First-principles data

When Sn4PbSTe4 [R3m] is calculated with DFT-r2SCAN, the computed smallest direct gap is 0.380 eV. We ran DFT-PBEsol on In<sub>3</sub>Al<sub>4</sub>P<sub>3</sub>As<sub>4</sub> [R3m, #160] (biaxial ε<sub>∥</sub> = +0.8%, (0001) plane) and found that its computed smallest direct gap is 0.795 eV. When NaLiAs<sub>2</sub>Se<sub>4</sub> [Cm, #8] is calculated with HSE06@PBE, the computed smallest direct gap is 0.920 eV. We ran GW (G0W0 from LDA) on rock salt barium sulphide and found that its computed smallest direct gap is 3.717 eV. Experiment gives it a smallest direct gap of 3.94 eV (NaCl type, single crystal, 2 K, direct gap at X point). We ran DFT-PBE on NaTlSb<sub>2</sub>Se<sub>4</sub> [C2/m, #12] (ε_[001] = -1%, uniaxial) (remark: doubtful) and found that its computed smallest direct gap is 0.679 eV. We ran HSEsol on Sc<sub>2</sub>InGaO<sub>6</sub> [R3, #146] (shear strain of +4.5% between the [0001] and [11-20] directions) and found that its computed smallest direct gap is 5.481 eV. We ran WC on ferroelectric lithium metatantalate and found that its computed smallest direct gap is 3.742 eV. Experimentally, LiTaO3 (R3c) has a smallest direct gap of 4.9 eV (298 K). When GeSi2O6 [C222] is calculated with PBE+U, the computed smallest direct gap is 4.518 eV. We ran B3LYP on LaGeAlTiO<sub>6</sub> [F-43m, #216] and found that its computed smallest direct gap is 4.430 eV. We ran DFT-HSE06 on YAlN<sub>2</sub> [R-3m, #166] (in the unit cell of ScAlN<sub>2</sub>) and found that its computed smallest direct gap is 2.912 eV. We ran HSE06@PBE on SrGeCl<sub>4</sub> [P4/nmm, #129] and found that its computed smallest direct gap is 4.220 eV. We ran GW (G0W0 from PBEsol) on MoSeTe [R3m, #160] (biaxial ε<sub>∥</sub> = -1.2%, (0001) plane) and found that its computed smallest direct gap is 1.710 eV. We ran PBE0@PBE on 3C-carborundum [F-43m, #216] (P = 5 GPa) and found that its computed smallest direct gap is 6.429 eV. When SiC (cubic, F-43m) at ambient pressure is measured, the smallest direct gap is 6.0 eV (300 K). We ran DFT (LDA) on pyrite-type CdS<sub>2</sub> (ε_[111] = +3%, uniaxial) and found that its computed smallest direct gap is 1.201 eV. When CaSrTi2O6 [P4/mmm] (on the lattice of CaSrHf2O6) is calculated with mBJ, the computed smallest direct gap is 2.637 eV. When K<sub>4</sub>ZnBi<sub>2</sub> [C222<sub>1</sub>, #20] is calculated with DFT-r2SCAN, the computed smallest direct gap is 0.878 eV.